Q: What does r2SCAN+rVV10 give for a surface Al atom (bonded to 3 O, and to F of the adsorbate; 0.2 Å above the adsorbate-free surface's top heavy atom) beside intact adsorbed SF6 on clean α-Al$_{2}$O$_{3}$(0001) surface (θ = 0.73 nm⁻²)?
A: The Al-O bond distance is 1.70 Å and the Al–F bond length to the adsorbate is 2.03 Å.